Simulation summary

At the GGA-PBEsol level, cubic CuCo3 [Pm-3m, No. 221] (remark: doubtful: it includes the strain energy of another functional's geometry) shows a mixing energy relative to Cu and Co in the Fm-3m structure of 119.4 meV atom⁻¹. According to GGA-PBEsol, tetragonal CuCo [P4/mmm, No. 123] (remark: doubtful: the cell and its end members may not have kept one structure) has a mixing energy relative to Cu and Co in the Fm-3m structure of 175.8 meV atom⁻¹.